At the r2SCAN+rVV10 level, SnCdAg₂Te₄ (2 1 3) (I4̄) (remark: may be polar) shows a surface energy of 0.46 J/m². At the r2SCAN+rVV10 level, the (0001) surface of BaCu2SnS4 (P3121) (remark: may be polar) shows a surface energy of 0.85 J/m². According to r2SCAN+rVV10, BeCdSe₂ (1 1 0) (Pna2₁) has a surface energy of 0.51 J/m². At the r²SCAN level, the (001) surface of Li2CoIn8 (P4/mmm) shows a surface energy of 0.47 J/m².